Q: What does r²SCAN+rVV10 give for Cs6PtSb2 (space group R-3m)?
A: The computed band gap is 0.00 eV.

Task: estimate the r²SCAN result for cubic Zn$_{3}$MnSe$_{4}$ (space group #215).
Answer: computed band gap 1.78 eV

Task: estimate the r²SCAN+rVV10 result for Br2 I4 Rb2 Ti1 (space group C2/m).
Answer: computed band gap 1.16 eV

Q: What does HSE06 give for LiErP4O12 (space group C2/c) (remark: 4f levels left out)?
A: The computed band gap is 8.09 eV.

Task: estimate the HSE06 result for monoclinic Rb$_{2}$K$_{3}$PuO$_{6}$ (space group #12).
Answer: computed band gap 3.51 eV

Q: What does HSE06 give for monoclinic Ag$_{3}$AlS$_{3}$ (space group #14)?
A: The computed band gap is 1.46 eV.

Q: What does HSE06 give for triclinic EuGeS$_{3}$ (space group #2)?
A: The computed band gap is 1.84 eV.

Q: What does HSE06 give for cubic Rb$_{2}$ZnCoF$_{6}$ (space group #225)?
A: The computed band gap is 5.17 eV.

Q: What does HSE06 give for orthorhombic DyHoMgS$_{4}$ (space group #74) (remark: 4f levels left out)?
A: The computed band gap is 2.73 eV.

Task: estimate the r²SCAN result for Ce3AlC (space group Pm-3m).
Answer: computed band gap 0.00 eV

Task: estimate the r²SCAN+rVV10 result for CsNa2CeBr8 (space group P2/m).
Answer: computed band gap 0.00 eV

Q: What does r²SCAN give for cubic Li$_{13}$P$_{4}$N$_{10}$Br$_{3}$ (space group #225)?
A: The computed band gap is 3.89 eV.

Q: What does HSE06 give for orthorhombic CaMgF$_{4}$ (space group #36)?
A: The computed band gap is 9.07 eV.

Task: estimate the r²SCAN result for cubic Sr$_{12}$Ga$_{6}$Sn (space group #204).
Answer: computed band gap 0.00 eV

Q: What does HSE06 give for orthorhombic ScPTe (space group #25)?
A: The computed band gap is 0.00 eV.

Task: estimate the HSE06 result for monoclinic Ca$_{2}$Mn$_{2}$O$_{2}$SeS (space group #8).
Answer: computed band gap 3.37 eV